DFT results

1. Co2Ni3Si10 (space group Immm): PBEsol longest Si–neighbour distance in the first coordination sphere 2.713 Å
2. SiGe9 (space group Imm2), -1.5% biaxial strain in the (100) plane: PBEsol longest Si–neighbour distance in the first coordination sphere 2.415 Å, lattice strain perpendicular to the (100) planes 0.773 %
3. HfTi3Si4 (space group Pm), -1.2% uniaxial strain along [001]: PBEsol longest Si–neighbour distance in the first coordination sphere 2.814 Å, ⟨ε_⊥⟩ 0.334 %
4. Ge3SiO8 (space group P2), -0.75% biaxial strain in the (100) plane: PBEsol longest Si–neighbour distance in the first coordination sphere 1.841 Å, lattice strain perpendicular to the (100) planes 0.625 %
5. ordered NiGe0.375Si0.625 (space group Cm), -0.8% axial strain in the [010] direction: PBEsol longest Si–neighbour distance in the first coordination sphere 2.734 Å, ⟨ε_⊥⟩ 0.326 %
6. ordered Sn0.4Ge0.3Si0.3 (space group Imm2), +1.5% axial strain in the [001] direction: PBE longest Si–neighbour distance in the first coordination sphere 2.631 Å, ⟨ε_⊥⟩ -0.424 %
7. PdNi7Ge4Si4 (space group Pm), +2.25% biaxial strain in the (001) plane: PBE longest Si–neighbour distance in the first coordination sphere 2.686 Å, lattice strain perpendicular to the (001) planes -2.477 %
8. CoGeNiSi (space group P2_1), +3% equibiaxial strain in (010): PBEsol longest Si–neighbour distance in the first coordination sphere 2.932 Å, lattice strain perpendicular to the (010) planes -2.559 %
9. Ge2N4Si (space group Cc), -0.5% equibiaxial strain in (001): PBEsol longest Si–neighbour distance in the first coordination sphere 1.776 Å, lattice strain perpendicular to the (001) planes 0.322 %
10. PdPtSi2 (space group Pmn2_1), +3% axial strain in the [010] direction: r2SCAN longest Si–neighbour distance in the first coordination sphere 2.860 Å, ⟨ε_⊥⟩ -0.936 %
11. C2Si3 (space group Imm2), at p = 10 GPa: PBE longest Si–neighbour distance in the first coordination sphere 2.811 Å, volumetric strain -7.667 %
12. ordered Ge0.5Si2.5N4 (space group Pm), +0.8% axial strain in the [100] direction: PBE longest Si–neighbour distance in the first coordination sphere 1.769 Å, ⟨ε_⊥⟩ -0.212 %
13. TiSiN2O (space group P21), +1.5% biaxial strain in the (001) plane: r2SCAN longest Si–neighbour distance in the first coordination sphere 1.739 Å, lattice strain perpendicular to the (001) planes -1.437 %
14. O6Si2Sn (space group C2), -1% axial strain in the [001] direction: PBEsol longest Si–neighbour distance in the first coordination sphere 1.639 Å, ⟨ε_⊥⟩ 0.262 %
15. Hg6Si2O7 (space group C2/m), +1.6% uniaxial strain along [100]: PBE+D3(BJ) longest Si–neighbour distance in the first coordination sphere 1.659 Å, ⟨ε_⊥⟩ -0.721 %
16. MoSi6W2 (space group C2/m), -1% equibiaxial strain in (010): r2SCAN longest Si–neighbour distance in the first coordination sphere 2.619 Å, lattice strain perpendicular to the (010) planes 0.506 %
17. GeSi15 (space group Amm2), -1.6% biaxial strain in the (010) plane: PBEsol longest Si–neighbour distance in the first coordination sphere 2.389 Å, lattice strain perpendicular to the (010) planes 0.916 %
18. GeS6SiSn (space group Cc), at p = 2 GPa: PBE longest Si–neighbour distance in the first coordination sphere 2.166 Å, volumetric strain -8.494 %
19. Ti7NiSi8 (space group Cm), -3% biaxial strain in the (001) plane: PBE longest Si–neighbour distance in the first coordination sphere 3.172 Å, lattice strain perpendicular to the (001) planes 3.857 %
20. FeB-type titanium monosilicide, +2% equibiaxial strain in (001): PBEsol longest Si–neighbour distance in the first coordination sphere 2.754 Å, lattice strain perpendicular to the (001) planes -0.975 %
21. ordered NiGe0.5Si0.5 (space group Pmc2_1): PBEsol longest Si–neighbour distance in the first coordination sphere 2.748 Å
22. ordered Si0.5Ge2.5N4 (space group Pm), +1.5% equibiaxial strain in (010): r2SCAN longest Si–neighbour distance in the first coordination sphere 1.784 Å, lattice strain perpendicular to the (010) planes -0.621 %
23. CrMoSi2 (space group P2_1), -1.6% equibiaxial strain in (001): PBEsol longest Si–neighbour distance in the first coordination sphere 3.076 Å, lattice strain perpendicular to the (001) planes 1.221 %
24. Ni4SiTb (space group Cmmm): PBE longest Si–neighbour distance in the first coordination sphere 2.406 Å
25. LS2 (space group Ccc2), +3% equibiaxial strain in (001): PBEsol longest Si–neighbour distance in the first coordination sphere 1.670 Å, lattice strain perpendicular to the (001) planes -1.740 %
26. Sn7Si (space group Cm), -1.5% biaxial strain in the (001) plane: PBEsol longest Si–neighbour distance in the first coordination sphere 2.662 Å, lattice strain perpendicular to the (001) planes 1.234 %
27. ordered Ge0.4Si0.6O2 (space group C2), +1% equibiaxial strain in (001): PBE longest Si–neighbour distance in the first coordination sphere 1.645 Å
28. rhodium monosilicide (space group P2_1/c), -1.2% axial strain in the [001] direction: PBE longest Si–neighbour distance in the first coordination sphere 2.817 Å, ⟨ε_⊥⟩ 0.240 %
29. Co2GeSi (space group P21), +3% biaxial strain in the (001) plane: PBEsol longest Si–neighbour distance in the first coordination sphere 2.838 Å, lattice strain perpendicular to the (001) planes -2.324 %
30. PtPd2NiSi4 (space group Pm), +1.5% biaxial strain in the (001) plane: PBEsol longest Si–neighbour distance in the first coordination sphere 2.890 Å, lattice strain perpendicular to the (001) planes -1.560 %
31. ordered NiSi0.75Ge0.25 (space group Pm), -1.5% equibiaxial strain in (001): PBE longest Si–neighbour distance in the first coordination sphere 2.710 Å, lattice strain perpendicular to the (001) planes 1.770 %
32. NbSi4W (space group C2/m), +2.25% equibiaxial strain in (100): PBE longest Si–neighbour distance in the first coordination sphere 2.763 Å, lattice strain perpendicular to the (100) planes -0.833 %